Computed values

Task: estimate the HSEsol result for the Co2Cu2Al (10-11) surface [R-3m, #166] (t_film = 4.4 Å) (remark: doubtful).
Answer: work function φ 4.2 eV

Task: estimate the DFT (r2SCAN) result for RaCuB2O5 [C2, #5].
Answer: maximum spin magnetic moment on a single atom 0.678 μB

Task: estimate the DFT (PBEsol) result for HfPdSi [Pnma].
Answer: formation enthalpy -1.0 eV atom⁻¹

Q: What does hybrid DFT (HSE06) give for the (100) surface of V8N [P42/mnm] (12.9 Å film)?
A: The calculated energy gap is 0.0 eV.